Crystal & Space group & Functional & Result \\
\hline
Pd8Au2Te & C2/m & r2SCAN & field gradient Vzz (Au) -0.47 ×10²¹ V/m²; field gradient's asymmetry (Au) 0.47; quadrupole coupling size (Au) 6.24 MHz; highest NQR line (Au) 3.24 MHz \\
NaSr2OsO6 & P21/c & r2SCAN & field gradient Vzz (Os) 19.7 ×10²¹ V/m²; field gradient's asymmetry (Os) 0.28; quadrupole coupling size (Os) 409 MHz; highest NQR line (Os) 207 MHz \\
La2Ni3Ir & R-3m & r2SCAN & field gradient Vzz (Ir) -31.1 ×10²¹ V/m²; field gradient's asymmetry (Ir) 0.00; quadrupole coupling size (Ir) 613 MHz; highest NQR line (Ir) 307 MHz \\
ordered Zr0.5Ti0.5CoIrZn & P-4m2 & r2SCAN & field gradient Vzz (Ir) 3.36 ×10²¹ V/m²; field gradient's asymmetry (Ir) 0.68; quadrupole coupling size (Ir) 66.3 MHz; highest NQR line (Ir) 35.6 MHz \\
Ca2Ir3PtSi4 & P-4m2 & r2SCAN & field gradient Vzz (Pt) 9.57 ×10²¹ V/m²; field gradient's asymmetry (Pt) 0.00 \\
NbMoIrPt & Pmmm & r2SCAN & field gradient Vzz (Pt) -3.39 ×10²¹ V/m²; field gradient's asymmetry (Pt) 0.41 \\
Yb4Os6O19 & I23 & r2SCAN & field gradient Vzz (Os) 21.5 ×10²¹ V/m²; field gradient's asymmetry (Os) 0.81; quadrupole coupling size (Os) 446 MHz; highest NQR line (Os) 247 MHz \\
Y2ScAl2 & Immm & r2SCAN & field gradient Vzz (Al) -1.45 ×10²¹ V/m²; field gradient's asymmetry (Al) 0.16; quadrupole coupling size (Al) 5.14 MHz; highest NQR line (Al) 1.53 MHz \\